DFT results

crystal	symmetry	functional	bulk elastic modulus [GPa]
Zn₃Ti₂Hf	P4/mmm, no. 123	GGA-PBEsol	127
ordered In₀.₇₅Al₀.₂₅P₀.₃₇₅As₀.₆₂₅	R3m, no. 160	PET-OMat-S (machine-learned potential)	56